First-principles data

rVV10 run on PtSnTe3S in P3m1, no. 156, uniaxially strained by +0.5% along [11-20] (remark: without LO-TO splitting) finished: highest optical phonon frequency at Γ = 208 1/cm
BEEF-vdW run on LaInGe in P3m1, no. 156 finished: calculated bandgap = 0.00 eV